r²SCAN predicts that an O atom (bonded to 2 Ga and 1 Zn; 2.68 Å from the defect) at interstitial H (charge -1; as H on metal; nearest metals Ga at 1.7 Å, Zn at 1.8 Å, Ga at 3.1 Å, In at 3.4 Å and In at 3.5 Å) in low-density amorphous structure of InGaZnO4 at 4.75 grams per cubic centimetre (remark: not checked against measurements; a learned potential made the glass; usually not the lowest form at this charge; without the cell's charged background, about 0.2 eV higher per unit of positive charge; with the core hole its sign may differ) has an O 1s BE shift (initial state only) vs. mean O BE of the defect-free film of -0.35 eV and an O 1s BE shift (initial state only, same atom, defective minus pristine) of -0.42 eV.